Simulation summary

compound & space group & functional & result & experiment \\
\hline
CuF2·2H2O & C2/m & r²SCAN+rVV10 & modulus of rigidity (G) 18.9 GPa; modulus of elasticity 50.2 GPa; ν 0.33; crystal density 3.15 g/cm^3; K 33.7 GPa; universal anisotropy index (5G_V/G$_{R}$ + K$_{V}$/K$_{R}$ − 6) 4.0 & density = 2.93 g/cm³ (monoclinic, 298 K) \\
Bi3AsS6 & P21/m & r²SCAN+rVV10 & CBM effective mass 0.34 m₀ & - \\
W-Ni-In compound WNi$_{12}$In$_{3}$ & P4/mmm & DFT-r2SCAN & n(In 5p) per atom summed over filled states 2.5; indium 5p band centre (filled states only, Fermi level at zero) -4.11 eV & - \\
barium palladium phosphide Ba$_{2}$Pd$_{5}$P$_{4}$ & Fmmm & DFT-r2SCAN & ρλ along the worst axis 24.4 ×10⁻¹⁶ Ω m² & - \\
AlTi$_{4}$CO$_{2}$ & P6$_{3}$/mmc & DFT-r2SCAN & unscreened intraband plasma energy 2.92 eV; unscreened plasma energy (minimum over polarisation directions) 2.46 eV; first (lowest) plasmon energy 13.50 eV; plasmonic FOM (−Re ε/Im ε) at 633 nm 0.18; solar absorptance α$_{s}$ (opaque) 44 %; visible light transmission (VLT) through a 10 nm film 29 % & - \\
magnesium nickel cobalt fluoride MgNiCoF$_{6}$ & P$\bar{3}$1c & r²SCAN+U & V$_{zz}$(Mg) 0.43 ×10²¹ V/m²; EFG asymmetry (Mg) 0.00; Mg quadrupolar coupling constant C$_{Q}$ (absolute value) 2.06 MHz; highest Mg NQR frequency 0.619 MHz; V$_{zz}$(Ni) -0.166 ×10²¹ V/m²; EFG asymmetry (Ni) 0.00 & - \\
Er2P3N7 & P-421m & DFT-r2SCAN & ab-plane effective electron mass 0.55 m₀; effective electron mass in the c direction 1.2 m₀ & - \\
NbMg$_{2}$BO$_{6}$ & Pnma & DFT-r2SCAN & NN B–O separation 1.44 Å; NN Nb–O separation 1.82 Å; NN Mg–O separation 2.02 Å & - \\
Ti-Nb-Rh compound Ti$_{2}$NbRh$_{5}$ & Pbam & DFT-r2SCAN & position of the reflectivity dip 560 nm; reflectance at the dip 56 % & - \\
Zn2Br3Cl & Pmm2 & r²SCAN+rVV10 & in-plane electron mass 0.31 m₀; DOS effective mass m$_{d}$* of the conduction band 0.32 m₀; 300 K effective density of conduction-band states N$_{C}$ 4.5e+18 cm⁻³; energy separation between the two lowest conduction bands 1.21 eV; hole effective mass m$_{h}$* 1.6 m₀; effective mass of holes within the layers 1.1 m₀ & - \\
Ca$_{5}$As$_{3}$O$_{14}$ & P6$_{3}$/m & DFT-r2SCAN & ΔE$_{f}$ -2.37 eV atom⁻¹ & - \\
molybdenum antimonide Mo$_{2}$Sb$_{3}$ & C2/m & DFT-r2SCAN & DOS at the Fermi level (SOC included) 0.31 per eV per atom & - \\